A Ga atom (bonded to 4 O; 3.93 Å from the defect) at interstitial H (charge -1; as H on metal; nearest metals Zn at 1.6 Å, Ga at 1.8 Å, Ga at 2.7 Å, Ga at 2.8 Å and Ga at 2.8 Å) in amorphous oxide of Ga and Zn in the atomic ratio 5:1 was studied in HSE06 on r2SCAN geometries (remark: such values missed their lab check; a learned potential made the glass; usually not the lowest form at this charge), where its quadrupole coupling C_Q of ⁷¹Ga equals -23.9 MHz.

Within HSE06 on r2SCAN geometries, a Ga atom (with a share of the trapped electrons; neighbours O at 1.83, 1.90 and 1.91 Å; nearest metal In at 2.64 Å; 1.48 Å from the defect) at an O vacancy (charge 0; the missing O was bonded to 1 In, 1 Ga and 1 Zn; nearest metals Ga at 1.5 Å, In at 1.8 Å, Zn at 2.5 Å, Ga at 3.3 Å and Ga at 3.5 Å) in a-In–Ga–Zn–O with cation ratio In:Ga:Zn = 1:4:1 (remark: such values missed their lab check; a learned potential made the glass) is found to have a quadrupole coupling C_Q of ⁷¹Ga of -17.1 MHz and a field-gradient asymmetry η of 0.51.

A Ga atom (bonded to 4 O; 3.81 Å from the defect) at an O vacancy holding two H (charge 0; as two H on metals; the missing O was bonded to 3 Ga; nearest metals Ga at 1.9 Å, Ga at 2.0 Å, Ga at 2.1 Å, Ga at 3.7 Å and Ga at 3.9 Å) in amorphous In-Ga oxide (In:Ga = 1:5) was studied in LAK on r2SCAN geometries (remark: such values missed their lab check; a learned potential made the glass), where its quadrupole coupling C_Q of ⁷¹Ga equals -14.5 MHz.

A Ga atom (with a share of the trapped electrons; neighbours O at 1.87, 1.95 and 2.01 Å; nearest metal Zn at 2.49 Å; 1.68 Å from the defect) at an O vacancy (charge 0; the missing O was bonded to 2 Ga and 1 Zn; nearest metals Zn at 1.6 Å, Ga at 1.7 Å, Ga at 2.4 Å, Ga at 3.1 Å and Ga at 3.2 Å) in amorphous oxide of Ga and Zn in the atomic ratio 2:1 was studied in DFT-r2SCAN (remark: such values missed their lab check; a learned potential made the glass), where its quadrupole coupling C_Q of ⁷¹Ga equals -30.8 MHz and its field-gradient asymmetry η equals 0.54.

Within HSE06 on r2SCAN geometries, a Ga atom (bonded to 4 O; 2.70 Å from the defect) at interstitial H (charge +1; as a hydroxyl; nearest metals Ga at 2.5 Å, Ga at 2.7 Å, Ga at 2.7 Å, In at 2.7 Å and Ga at 3.3 Å) in amorphous In-Ga oxide (In:Ga = 1:2) (remark: such values missed their lab check; a learned potential made the glass) is found to have a quadrupole coupling C_Q of ⁷¹Ga of 14.2 MHz.

Within HSE06 on r2SCAN geometries, a Ga atom (bonded to 4 O; 3.51 Å from the defect) at an O vacancy (charge +2; the missing O was bonded to 2 Ga and 1 Zn; nearest metals Ga at 2.0 Å, Ga at 2.4 Å, Zn at 2.7 Å, Ga at 3.5 Å and Ga at 3.7 Å) in amorphous oxide of Ga and Zn in the atomic ratio 1:1 (remark: such values missed their lab check; a learned potential made the glass; the sign means little, as η is near 1) is found to have a quadrupole coupling C_Q of ⁷¹Ga of -10.4 MHz.

A Ga atom (with a share of the trapped electrons; neighbours O at 1.84, 1.90 and 1.91 Å; nearest metal Ga at 2.43 Å; 4.59 Å from the defect) at an O vacancy holding one H (charge -1; as H on metal; the missing O was bonded to 2 In and 1 Ga; nearest metals In at 1.6 Å, Ga at 2.4 Å, In at 2.4 Å, Ga at 2.8 Å and Zn at 3.1 Å) in a-In–Ga–Zn–O with cation ratio In:Ga:Zn = 2:3:1 was studied in LAK on r2SCAN geometries (remark: such values missed their lab check; a learned potential made the glass; metals trap two of the electrons, and in HSE06 such forms are almost never as stable as charge +1), where its quadrupole coupling C_Q of ⁷¹Ga equals -30.4 MHz and its field-gradient asymmetry η equals 0.22.

A Ga atom (bonded to 4 O; to 5 O without the defect; 2.50 Å from the defect) at interstitial H (charge -1; as a hydroxyl; nearest metals Ga at 2.3 Å, Ga at 2.3 Å, Ga at 2.4 Å, Ga at 2.5 Å and Ga at 2.9 Å) in Ga2O3 (amorphous) was studied in HSE06 on r2SCAN geometries (remark: such values missed their lab check; a learned potential made the glass; metals trap two of the electrons; includes a lasting rearrangement of the glass), where its quadrupole coupling C_Q of ⁷¹Ga equals 17.2 MHz.

Within HSE06 on r2SCAN geometries, a Ga atom (bonded to 5 O at 1.86 to 2.08 Å) (the higher in coupling of 2 such) in amorphous oxide of In and Ga in the atomic ratio 1:1 (defect-free, quenched sample 6) (remark: such values missed their lab check; a learned potential made the glass) is found to have a quadrupole coupling C_Q of ⁷¹Ga of 25.2 MHz.